Computed values

Zr3S2Te2Se2 (space group P1, #1) (ordered P1 structure with 67% unlike-atom pairs) was studied in r²SCAN+D3(BJ), where its cell volume per atom equals 27 Å³ per atom.